Simulation summary

tetragonal zirconium oxysulfide, under biaxial strain of -3.6% in the (110) plane
functional: DFT-LDA
hole conductivity effective mass (directional harmonic mean): 0.494 m_0

TiBiO3 in R-3
functional: PBE+D3(BJ)
remark: doubtful
hole conductivity effective mass (directional harmonic mean): 1.915 m_0

HfGeSiO6 in P2
functional: DFT (PBEsol)
remark: doubtful
hole conductivity effective mass (directional harmonic mean): 2.503 m_0

GaSc3O6 in R3, under biaxial strain of -2% in the (0001) plane
functional: rev-vdW-DF2
hole conductivity effective mass (directional harmonic mean): 2.270 m_0